PBE0-D3(BJ) predicts that gaseous Co(mmp)3 (mmp: 1-methoxy-2-methyl-2-propoxo) (remark: a ground state's spin is unsure) has a min. d(Co-O) (central atom–ligand) of 1.767 Å, a longest Co-O bond length, centre to ligand of 3.384 Å, a central Co atomic charge from intrinsic atomic orbitals of 1.60 e and an atoms-in-molecules (AIM) charge of the central Co atom of 1.68 e.